Simulation summary

[SOGGA] RbMgSbBr6(11-20) surface (P312, No. 149), 3.5 Å film (remark: doubtful: the cell's symmetry or starting geometry may have kept it from a lower structure): CBM depth below vacuum = 4.1 eV
[DFT (LDA)] Sr3SSe2(11-20) surface (P-3m1, No. 164), 10.8 Å film: CBM depth below vacuum = 2.1 eV